Formula & Space group & System & Functional & Remark & Result & experiment \\
\hline
Mo4Ta2BC3 & Amm2, no. 38 & - & PET-MAD-S 1.6 (machine-learned potential) & - & ΔEf -0.03 eV/atom & - \\
SnPd8 & I4/mmm, no. 139 & - & HSE06 hybrid DFT & doubtful: it includes the strain energy of another functional's geometry & ΔEf -0.35 eV/atom & - \\
AgNCO & P21/m, no. 11 & Pb_Ag, on 1 of 8 sublattice sites & HLE17 & - & total magnetic moment per cell 1 Bohr magnetons; maximum local spin moment 0.295 Bohr magnetons & - \\
GaRbCs2F6 & Fm-3m, no. 225 & - & HSE06 hybrid DFT & - & a-axis lattice constant 9.237 angstrom; density 4.509 g/cm³; average distance from each atom to its closest neighbor 2.265 angstrom; shortest interatomic distance d_min 1.908 angstrom & a = 9.129 Å (cubic Fm-3m) \\
PdGeS3 & - & Fe_Pd in a sheet, on 1 of 4 sublattice sites & MGGAC & doubtful & electron affinity 5.08 eV & - \\
InCuSc & P63/mmc, no. 194 & (11-20) facet, 4.5-Å-thick slab & HSE06 hybrid DFT & doubtful: it includes the strain energy of another functional's geometry & E_surf 1.25 J/m^2 & - \\
Ag2BaSiSe2Te2 & C2, no. 5 & (100) facet, 14.7-Å-thick slab & HISS & doubtful: the cells may differ in a second way, such as a distortion that only some of them made, so their differences needn't come from the stated change & calculated min. direct gap 2.180 eV & - \\
Co2PtNi2 & - & (10-11) film, about 9 Å thick (on the ordered crystal's own axes) & PBEsol+SOC & - & magnetic moment 1.04 μB/atom & - \\